{"compound": "Ba2H2S", "space_group": "I4/mmm, No. 139", "method": "N12", "Debye characteristic temperature from elastic data [K]": 212.6}
{"compound": "ordered Mg0.25Cd0.75Ge2", "space_group": "R-3m, No. 166", "method": "DFT (r2SCAN)", "formation energy from the elements [eV per atom]": 0.18}